Mo3W3Ir4Ni2 (space group Imm2) | BEEF-vdW (remark: doubtful: it includes the strain energy of another functional's geometry) | mixing energy relative to Mo3Ir2Ni and W3Ir2Ni in the P-6m2 structure 1.106 meV atom⁻¹